Simulation summary

When Na2SnGeBr6 (space group R3) is calculated with r2SCAN+rVV10, the cell volume per atom is 32.0 Å³/atom. We ran r²SCAN on GaO (gallium oxide) (space group P6_3/mmc) and found that its cell volume per atom is 13.0 Å³/atom. We ran r²SCAN on InGaTeSe4 (space group Cc) and found that its cell volume per atom is 30.3 Å³/atom. We ran r²SCAN on intermetallic Ra2Pd2Au (space group Cmce) and found that its cell volume per atom is 28.1 Å³/atom.